[derived from AMSET without the carriers' screening of phonons (r2SCAN's bands fitted to HSE06's, with spin-orbit coupling), and from the phonons' Boltzmann equation (r2SCAN+rVV10)] half-Heusler LiZnAs (F-43m, cubic): peak figure of merit with holes at 600 K for the lattice scaled from 300 K = 0.265